At the r2SCAN+rVV10 level, the reaction O-H* + Zr(NMe2)4 → O-Zr(NMe2)3* + HNMe2 (first ligand exchange) on hydroxylated β-Ga2O3 substrate, (010) face, OH site density 5.8 nm^-2 (terminal) and 5.8 nm^-2 (bridging) (A = 1.37 nm² per surface cell) (remark: other bonds change too) shows a Bader charge of the reacting H atom at the transition state of 0.60 e, a Bader charge of the reacting Zr atom at the transition state of 2.50 e and a Bader charge of the reacting N atom at the transition state of -1.24 e.
According to ωB97M-V//r2SCAN+rVV10, BH3 adsorbed on β-Si3N4(0001) with 6.0 NH2 and 6.0 NH per nm² (coverage 0.67 per nm², intact) (remark: not checked against measurements) has an adsorption energy (against half a free B2H6 molecule) of -0.73 eV.
At the r²SCAN level, an In atom (neighbours O at 2.05, 2.13, 2.13, 2.19 and 2.22 Å; nearest metal In at 3.06 Å; 4.76 Å from the defect) at an O vacancy (charge +1; the missing O was bonded to 1 In and 2 Ga; nearest metals In at 2.1 Å, Ga at 2.2 Å, Ga at 2.4 Å, Ga at 3.2 Å and In at 3.8 Å) in In-Ga-Zn oxide (amorphous, 3:2:1 metal atomic ratio) (remark: a learned potential made the glass; this form is never the stable one in HSE06) shows a net s spin on the atom (in its PAW sphere) of 0.002 electrons, a net p spin on the atom (in its PAW sphere) of 0.001 electrons and a net d spin on the atom (in its PAW sphere) of 0.000 electrons.
According to r2SCAN on r2SCAN+rVV10 geometries, one NH3 molecule in a-SiCN:H with 21 at.% H (modeled as Si46N32C26H28) (remark: not checked against measurements; the glass is a bond-switching model; for the intact gas, which may also react with the glass; in some cells counted from a lower form of the glass) has a solution energy at the lowest site (from the free gas, negative if bound, median over 5 cells) of -0.47 eV.
At the PBEsol level, the Σ17(223)[1-10] STGB in fcc Rh (remark: the same calculation in r2SCAN missed its lab check) shows a grain boundary energy of 1.287 J/m².
According to PBEsol + non-self-consistent spin-orbit coupling on rescaled r2SCAN geometries, a freestanding 1.75 nm thick membrane with (0001) surface orientation, made of molybdenum phosphide (space group P-6m2) (11-atomic-layer slab, Mo termination on both surfaces, ordered F overlayer adsorbed on the upper one at a coverage of 5.5 atoms/nm², 300 K, current ∥ [1-100]) (remark: not checked against measurements) has a ballistic conductance per width (Fermi level shifted by -0.2 eV) of 14.6 G₀/nm, a ballistic conductance per width (Fermi level shifted by -0.1 eV) of 13.6 G₀/nm, a ballistic conductance per width (Fermi level shifted by +0.1 eV) of 13.5 G₀/nm and a ballistic conductance per width (Fermi level shifted by +0.2 eV) of 12.9 G₀/nm.
At the harmonic transition-state theory on RPBE//rev-vdW-DF2 level, the reaction Ir(MeCp)(chd)* + O* → Ir(MeCp)* + cyclo[CH(O)CHCH2CH2CHCH]* on Ir(211) (chd: 1,3-cyclohexadiene) (remark: a much lower path may exist; only an estimate, as no saddle converged) shows a log10 of the forward rate constant in s⁻¹ (200 °C, per site at unit coverages) of -17.3, a log10 of the forward rate constant in s⁻¹ (300 °C, per site at unit coverages) of -11.9, a log10 of the forward rate constant in s⁻¹ (400 °C, per site at unit coverages) of -8.2 and a log10 of the backward rate constant in s⁻¹ (300 °C, per site at unit coverages) of -14.3.
According to rev-vdW-DF2, the reaction CH3NC(CH3)NC* + O* → CH2NC(CH3)NC* + OH* on Ru(0001) (remark: this method missed its lab check) has an activation barrier from the separately adsorbed reactants of 1.34 eV.